We ran r2SCAN on Ta substituting for Si in cubic ruthenium monosilicide (space group Pm-3m) (remark: not checked against measurements; may not be converged with the cell's size) and found that its Ta impurity formation energy, referenced to bulk Ta and bulk Si is 0.74 eV.
We ran PBEsol ΔSCF on r2SCAN+rVV10 geometries on a Cl atom (bonded to 4 Cu of the surface) of the adsorbed product of the step SiH2Cl2 → SiH2Cl* + Cl* on clean Cu(100) (coverage 0.99 × 10¹⁴ cm⁻²) (remark: not checked against measurements; the product may have lower forms) and found that its ΔBE(Cl 2p3/2) vs. Cl bonded to Si in SiH2Cl2(g) (adsorbate-free surface work function Φ added) is -3.02 eV.
We ran transition-state theory with Eckart tunneling on PW6B95-D3(BJ)//ωB97X-D3(BJ) on the ligand exchange Cu(acac)2 + SiH2I2 → Cu(acac)I + SiH2IOC(CH3)(CHC(CH3)(O)) in the gas phase (acac: acetylacetonate) (remark: not checked against measurements; part of the path wasn't followed, so the barrier may be higher) and found that its log10 of the high-pressure-limit rate constant (cm³ molecule⁻¹ s⁻¹) at 100 °C is -19.5, its log10 of the high-pressure-limit rate constant (cm³ molecule⁻¹ s⁻¹) at 200 °C is -18.8, its log10 of the high-pressure-limit rate constant (cm³ molecule⁻¹ s⁻¹) at 300 °C is -18.3 and its log10 of the high-pressure-limit rate constant (cm³ molecule⁻¹ s⁻¹) at 400 °C is -17.9.
We ran HISS on the •Ga≡N3 defect near the interface of SiO2 on polar-face GaN (0.7 Å into the GaN from interface 1, the Ga face, (0001), of GaN against SiO2, total charge 0, reaction: among the atoms of Ga-H + HF, a step that breaks Ga-O and F-H and forms Ga-F and H-H) (remark: one path at one site in one model; a more direct path may be much lower; the H2 is bound to the site; an end point may not be fully relaxed; the top is that of the reactants' approach, before the bond breaks; more than one step, with one saddle converged; not checked against measurements) and found that its transition-state energy relative to the isolated neutral passivated site and gas-phase HF is 0.24 eV.
When the reaction C2H5* → CH3CH* + H* on Al-terminated NiAl(100) is calculated with harmonic transition-state theory on rev-vdW-DF2 (remark: this method missed its lab check on barriers), the log10(k1/s⁻¹), forward step, T = 200 °C is 0.4, the log10(k1/s⁻¹), forward step, T = 300 °C is 2.5, the log10(k1/s⁻¹), forward step, T = 400 °C is 4.0 and the log10(k_rev/s⁻¹) at 300 °C, per site at unit coverages is 0.8.
We ran r2SCAN+rVV10 on one H2O molecule in hydrogenated amorphous SiCN with 21 atomic percent hydrogen (simulated as Si46N32C26H28) (at one cell's bottleneck, in a ring of 10 Si, 6 C and 4 N atoms, centred 1.71 Å from the nearest atom of the undisturbed glass, closest contact H to H 1.60 Å, at the transition state) (remark: the glass is a bond-switching model; for the intact gas, which may also react with the glass) and found that its ω_harm of the guest (7th highest mode, fixed host) is 320 cm-1 and its ω_harm of the guest (8th highest mode, fixed host) is 160 cm-1.
When gaseous B(NH2)2 (name: diamidoboron) is calculated with binary-encounter-Bethe (BEB) theory on G0W0 levels//ωB97X-D3(BJ) (remark: not checked against measurements), the total electron impact ionisation cross-section at 50 eV is 7.35 Å², the total electron impact ionisation cross-section at 70 eV is 7.74 Å², the total electron impact ionisation cross-section at 100 eV is 7.52 Å², the total electron impact ionisation cross-section at 200 eV is 5.97 Å², the total electron impact ionisation cross-section at 500 eV is 3.51 Å² and the total electron impact ionisation cross-section at 1000 eV is 2.13 Å².
When the product complex of the gas-phase abstraction Ti(CH3)Cl3 + OH → Ti(CH2)Cl3 + H2O (doublet) is calculated with r2SCAN-D4//ωB97X-D3(BJ) (remark: not checked against measurements), the enthalpy relative to the separated reactants at 298 K is -118.4 kJ mol⁻¹.
When the etch step (*Ge)3GeH + F(g) → (*Ge)3Ge• + HF(g) (F• taking H) on slab of Ge(111) whose top-layer atoms are each capped with one H (cell area 1.25 nm²) is calculated with r2SCAN+rVV10 (remark: not checked against measurements; a state is metallic, and so sensitive to the k-mesh), the ΔE_rxn from isolated reactants to adsorbed products (before desorption) is -2.94 eV and the desorption energy of the gas-phase product is 0.12 eV.
We ran r2SCAN on an O atom (neighbours Zn at 1.94 Å (which has 4 O), Zn at 2.02 Å (4 O), In at 2.17 Å (6 O), In at 2.47 Å (4 O); 3.9 Å from the defect) at an O vacancy holding one H (charge -1; as H on metal; the missing O was bonded to 1 In and 2 Zn; nearest metals Zn at 1.7 Å, In at 1.9 Å, Zn at 2.0 Å, Zn at 3.1 Å and Zn at 3.4 Å) in amorphous In-Zn oxide (In:Zn = 1:1) (remark: such values missed their lab check; a learned potential made the glass; it may ionize in a larger cell; metals trap two of the electrons, and in HSE06 such forms are almost never as stable as charge +1) and found that its C_Q(¹⁷O) is -2.50 MHz and its quadrupole asymmetry parameter η is 0.59.
When an O atom (neighbours Ga at 1.82 Å (which has 4 O), Ga at 1.90 Å (5 O), Ga at 1.96 Å (5 O); 2.24 Å from the defect) at an O vacancy holding one H (charge +1; as H on metal; the missing O was bonded to 1 In and 3 Ga; nearest metals Ga at 1.9 Å, Ga at 2.1 Å, Ga at 2.5 Å, In at 2.5 Å and Ga at 3.2 Å) in amorphous indium gallium zinc oxide with an atomic ratio of In:Ga:Zn = 1:4:1 is calculated with HSE06 on r2SCAN geometries (remark: such values missed their lab check; a learned potential made the glass), the C_Q(¹⁷O) is 4.82 MHz and the quadrupole asymmetry parameter η is 0.49.
When Y substituting for Zr adjacent to N substituting for O in hafnium zirconate (space group Pc) (polar orthorhombic phase, Hf and Zr in alternate (001) planes, charge +3, spin 1/2, on the O site with 1 Hf and 2 Zr at a mean 2.11 Å, about C1 symmetry, nucleus: O with 1 N at 1.33 Å, 2 Hf at 2.24 to 2.25 Å and 1 Zr at 2.69 Å, 1.33 Å from the atom with the most spin) is calculated with r2SCAN on HSE06 geometries, the nuclear quadrupole coupling constant of ¹⁷O is -11.5 MHz and the net spin within the atom's Voronoi cell is 0.209 electrons.
We ran optB86b-vdW on r2SCAN geometries on Ni dissolved in cubic RuTi intermetallic (space group Pm-3m) (chemical-potential range limited by precipitation of the pure elements or by vacancies forming spontaneously, without other compounds as competing phases) (remark: the same calculation in r2SCAN missed its lab check; this route is in doubt) and found that its Q (V_Ru mechanism, equilibrium, Ru-rich, from the most stable site) is 6.94 eV, its equilibrium activation energy for diffusion by the Ti vacancy mechanism, relative to its most stable site (Ru-rich limit) is 4.76 eV, its equilibrium activation energy for diffusion by the Ru vacancy mechanism, relative to its most stable site (Ti-rich limit) is 4.91 eV and its Q (V_Ti mechanism, equilibrium, Ti-rich, from the most stable site) is 8.85 eV.
When Zn substituting for Ga adjacent to Ge substituting for Ga in β-gallium sesquioxide (lowest-energy configuration for each charge state) is calculated with DD-r2SCAN (remark: the supercell may bias an open shell's anisotropy; not checked against measurements), the minimum principal component of the elastic dipole tensor, charge state +1, Fermi level at the valence band maximum (positive for expansion) is 2.0 eV, the elastic dipole tensor, middle principal component, q = +1, EF at VBM, positive if the defect expands the lattice is 3.1 eV and the most positive principal value of the elastic dipole tensor for charge state +1, Fermi level pinned at the VBM (positive for an expansive defect) is 5.4 eV.
We ran PBEsol on HSE06 geometries on vanadium (V, which isn't a vacancy) on Si's site next to a vacancy of C in 4H-SiC (space group P63mc) (4H polytype, charge +1, spin 1, on the hexagonal site of C and the hexagonal site of Si, about C3v symmetry, nucleus: C with 3 Si at 1.86 to 1.89 Å and 1 V at 2.01 Å, 2.01 Å from the atom with the most spin, mean of 3 alike) and found that its isotropic ¹³C hyperfine coupling constant is -10.2 MHz, its b(¹³C) (where A∥ = a + 2b) is 0.08 MHz and its net spin within the atom's Voronoi cell is -0.013 electrons.
We ran a mean-field microkinetic model on optB88-vdW//rev-vdW-DF2 (worse than guessing on published processes) on thermal atomic layer deposition of RuAl from RuO4, followed by Al(CH3)2Cl and then H2, on the Al-terminated RuAl(100) surface (doses: 10 Pa for 2 s then 100 Pa for 10 s then 100 Pa for 10 s, with 5 s purges) (remark: this model missed its lab check; saturation is unsure, as dense layers rebuild the surface; no growth of RuAl, with solid Al2O3 favoured; that may be false, as this functional puts deposition too far uphill) and found that its net Ru deposition per ALD cycle at 100 °C is 0.011 atoms/nm², its net Al deposition per ALD cycle at 300 °C is -0.018 atoms/nm² and its net Ru deposition per ALD cycle at 300 °C is 0.00 atoms/nm².
When the band of the Hf-O stretch of O bonded to Hf and Zr (one mode per cell) at the reacting site before the step O-HfCl3* + H2O → O-HfCl2(OH)* + HCl (earlier: HfCl4 binds at O-H and loses Cl as HCl) on hydroxylated (-111) surface of monoclinic ZrO2 with 4.5 bridging OH groups per nm² (1.3 nm² surface cell) is calculated with PBEsol (remark: such values missed their lab check in r2SCAN+rVV10), the vibrational frequency in the harmonic approximation is 722 cm-1.
We ran r2SCAN ΔSCF on HSE06 geometries on a Si atom (bonded to 2 O at 1.60 to 1.61 Å, 1 Cl at 2.03 Å and 1 Si at 2.32 Å; bonded to the added Cl; 1.3 Å into the amorphous SiO2 from the interface) at a Si dangling bond (backed by two O and one Si) with added Cl (charge 0; 1.8 Å into the amorphous SiO2 from the interface) in a stack of (110)Si/SiO2 structure (remark: atoms' shifts narrowly missed their lab check; one small model of the interface; the frozen core made Si's shifts 12% too large in test molecules) and found that its Si 2p CLS vs. the same atom with the defect absent is 0.62 eV.
We ran HSE06 on r2SCAN geometries on thallium replacing silicon at the Frank partial dislocation bordering an inserted extra plane in cubic elemental silicon (space group Fd-3m) (Burgers vector 1/3⟨111⟩, line along ⟨110⟩, fault plane (111), core structure: 5/7 ring, with every atom fourfold, one defect per 15.4 Å of line) (remark: the same calculation in r2SCAN missed its lab check) and found that its segregation energy to the dislocation with EF at VBM + 0.19 eV, sign chosen so that positive means attraction is 2.00 eV and its segregation energy to the dislocation with EF at VBM + 0.8 eV, sign chosen so that positive means attraction is 1.06 eV.
When the band of the symmetric Mo-O stretch of O bonded to Mo (one mode per cell) at the reacting site after the step O-H* + MoO2Cl2 → O-MoO2Cl* + HCl on TiN(111) capped by a complete O layer occupying the sites the next N layer would take, one O in three bearing H (0.9 nm² surface cell) is calculated with rev-vdW-DF2 (remark: not checked against measurements; an idealized termination; the product may have lower forms), the surface-normal component of the infrared intensity per cell is 44 km/mol.
We ran r2SCAN with semicore states on an In atom (bonded to 5 O at 2.05 to 2.25 Å) in a-InGaO (In:Ga = 1:2) (defect-free, melt-quenched sample 4) (remark: such values missed their lab check, which had only other elements; a learned potential made the glass) and found that its ¹¹⁵In quadrupolar coupling constant C_Q is -170 MHz.
We ran HSE06 on Zn substituting for Ga adjacent to Li substituting for Ga in α-gallium mononitride (charge -1, spin 1, about Cs symmetry, nucleus: N with 2 Ga at 1.92 Å, 1 Zn at 2.00 Å and 1 Li at 2.19 Å, 3.56 Å from the atom with the most spin) and found that its isotropic part of the nitrogen-14 hyperfine tensor is 12.7 MHz, its dipolar hyperfine coupling T of ¹⁴N (A∥ = A_iso + 2T) is 17.6 MHz, its CQ(¹⁴N) is 4.62 MHz, its η is 0.22, its net spin within the atom's Voronoi cell is 0.769 electrons and its s-orbital spin population in the atom's PAW sphere is 0.019 electrons.
When Zr substituting for Al adjacent to Y substituting for Al in wurtzite aluminium nitride (space group P6_3mc) (q = +1) is calculated with r2SCAN (remark: such values missed their lab check), the N 1s binding energy shift relative to defect-free bulk in the initial-state approximation (single atom 4.2 Å from the defect centre) is 1.13 eV.
We ran ωB97M-V/SMD//B3LYP-D4 on TS2 for Ga–O cleavage in Ga(OH)F(H2O)-OGa(OH)2(H2O) (Ga2O3 cluster model) by HF + H3O⁺ in water (3 further explicit waters, etchant at 1 mol/L, its parts already together, a path on which the metal first binds the new group; at this point: H transfer) and found that its Wiberg bond order (WBO) of the gallium–oxygen bond to the leaving group is 0.32, its IAO charge on the central Ga atom is 1.39 e and its IAO charge on the leaving O is -0.70 e.
When the aqueous cleavage of the Si-Si bond of SiH(NH2)2-SiH3 (a cluster model of silicon-rich nitride) by water (associative mechanism, in pure water, 3 extra water molecules treated explicitly) is calculated with r2SCAN-D4/SMD//B3LYP-D4 (remark: this method missed its lab check; the change with temperature is unreliable), the log10 of the per-bond transition state theory rate in s⁻¹ at 80 °C in pure H2O is 3.0 and the log10 of the per-bond transition state theory rate in s⁻¹ at 160 °C in pure H2O is 3.3.
We ran r2SCAN on a Zn atom (bonded to 4 O; 3.08 Å from the defect) at interstitial H (charge +1; as a hydroxyl; nearest metals Ga at 2.2 Å, Ga at 2.4 Å, Zn at 2.5 Å, Zn at 2.7 Å and Zn at 2.9 Å) in amorphous Ga-Zn oxide (Ga:Zn = 1:2) (remark: not checked against measurements; a learned potential made the glass; without the cell's charged background, about 0.2 eV higher per unit of positive charge; with the core hole its sign may differ) and found that its initial-state zinc 1s core-electron binding energy minus its mean value in the film without defects is 0.07 eV and its Zn 1s BE shift (initial state only, same atom, defective minus pristine) is 0.05 eV.
We ran r2SCAN+rVV10 on perovskite-type BaTiO3 in which calcium replaces 1 of the barium atoms and hafnium replaces 1 of the titanium atoms in 8 formula units (R3m, one SQS, σij = 0) (remark: not checked against measurements) and found that its normalised weight w_O at the valence band edge is 0.99, its CBM Ti fraction is 0.88 and its CBM O fraction is 0.10.
We ran r2SCAN on r2SCAN+rVV10 geometries on a freestanding ZrO2 membrane with (001) faces and 6 cation layers, derived from the polar oIII polymorph (Pca2_1) (c as the polar axis, per 1×2 cell of area 53 Å²: 1 Zn replacing Zr in the innermost layers, 1 O missing, negative surface decorated with 2 H⁺ and positive surface with as many OH⁻) (remark: not checked against measurements; the doped film is only metastable; includes a rearrangement of a face; sensitive to the arrangement of H; its sign can depend on which middle layer the dopants took) and found that its change in E_vac(positive polar face) − E_vac(negative polar face) due to doping is -1.52 eV.
We ran HSE06 at r2SCAN's lattice on substitutional N adjacent to substitutional Mg in diamond (carbon) (charge 0, Cs but nearly C3v symmetry, atom: the defect's N, with 3 C and 1 Mg as neighbours) and found that its Einstein frequency along the stiffest axis (all other atoms fixed) is 967 cm-1.
We ran RPBE//rev-vdW-DF2 on CO-precovered (7.8 nm⁻²), Si-terminated NiSi2(111) with adsorbed SiH3CH3 (supercell area of 1.15 nm²) (remark: the same calculation in rev-vdW-DF2 missed its lab check on clean surfaces; an adsorbed state may be short-lived; the layer has a lower arrangement that the search missed; the layer is metastable) and found that its binding energy to the surface (negative if bound) is 0.37 eV and its ΔE_ads relative to the clean surface (positive = weaker adsorption) is 0.23 eV.
We ran PBEsol on an Ag interstitial in rhombohedral perovskite lanthanum aluminium oxide (in the lowest-energy configuration along its migration path) (remark: rough, as the host's stress is far from linear; a rival form or path lies close; not checked against measurements) and found that its minimum principal component of the elastic dipole tensor, charge state +1, Fermi level at the valence band maximum (positive for expansion) is 22.5 eV, its elastic dipole tensor, middle principal component, q = +1, EF at VBM, positive if the defect expands the lattice is 27.6 eV and its most positive principal value of the elastic dipole tensor for charge state +1, Fermi level pinned at the VBM (positive for an expansive defect) is 36.7 eV.
When a Cl atom (bonded to Mo) of intact adsorbed MoCl5 on bare TiSi2 (001) substrate (C54 phase) (coverage 0.64 × 10¹⁴ cm⁻²) is calculated with RPBE ΔSCF on r2SCAN+rVV10 geometries (remark: its lab check passed, but had no case like this; the thin slab distorts; the surface is metastable, as it has a lower form; at best metastable, as a reacted form is lower; a charge-transfer final state, so the main line may lie higher), the Cl 2p3/2 binding energy (referenced to the Fermi level, calibrated to one measured line) is 197.17 eV.